First-principles data

Task: estimate the ωB97M-V//ωB97X-D3(BJ) result for the gas-phase dissociation ZnMe(Me-amd) → ZnMe + Me-amd (Me-amd: N,N'-dimethylacetamidinato) (remark: not checked against measurements).
Answer: dissociation energy at 0 K 3.66 eV